DFT results

At the DFT (PBEsol) level, La3Bi2Se (space group Immm) shows a bulk elastic modulus of 59 GPa.

According to B3LYP, indium(III) phosphate (space group F-43m) (remark: without LO-TO splitting) has a highest optical phonon frequency at Γ of 1126 cm⁻¹.

At the DFT (LDA) level, ZnCd2HgSe4 (space group Cm) shows a formation energy per atom of -0.47 eV atom⁻¹.

According to DFT (r2SCAN), B8P3As4Sb (space group Pm) (remark: doubtful) has a direction-averaged optical dielectric constant of 9.402 and a n_avg (long-wavelength limit, mean over directions) of 3.066.

At the MACE-MPA-0 (machine-learned potential) level, Ag2ZnSiS4 (space group Pc) (-1.5% biaxial strain in the (010) plane) shows an atomic volume of 21.2 Å3/atom.

At the TASK level, Mg2SSe (space group R-3m) ((0001) in-plane biaxial strain of +1%, no out-of-plane cell relaxation) shows a calculated band-gap energy of 4.31 eV.

At the rVV10 level, YFI2 (space group P6_3/mmc) ((11-20) in-plane biaxial strain of +3%, no out-of-plane cell relaxation) shows an E_strain of 9.519 meV per atom and an avg. in-plane stress (+ = tension) of 1.592 GPa.

According to G0W0+BSE, AlVO4 (space group F-43m) (at 4.5 GPa) has a ground-state direct-exciton binding energy of 2.819 eV, an energy of the lowest optically active exciton of 4.409 eV and an index of refraction n at a wavelength of 589 nm accounting for electron-hole attraction of 1.598.

According to DFT (r2SCAN), MgCd3O4 (space group P-4m2) has a formation energy per atom of -1.59 eV atom⁻¹.

At the DFT (PBEsol) level, MgZn3S2Te2 (space group C2) ([100] axis strained uniaxially by +0.8%) shows an E_strain of 0.257 meV per atom and an axial stress under uniaxial loading (tensile positive) of 0.428 GPa.

At the hybrid DFT (HSE06) level, Ba2TlSbO6 (space group I4/m) shows an electron band mass of 0.24 mₑ.

According to DFT (r2SCAN), Zr6Ti4AgPd (space group I4/mmm) has a lowest q = 0 optical phonon frequency ν_opt (minus sign if imaginary) of 47.97 cm⁻¹.